r2SCAN+rVV10 gives the H-covered 4H-SiC(0001) face (H:Si = 1:1 in the top layer) after 1.0 H per nm² are replaced by Br (periodic surface cell, 0.98 nm² in area) (remark: from a provisional projection; on the hexagonally stacked one of this polytype's two terraces) a bond-averaged Br-Si ICOHP for added Br atoms with Si coordination number 1 of -6.39 eV and an average covalent bond order ICOBI between Br and Si for newly added Br bonded to 1 Si of 0.86.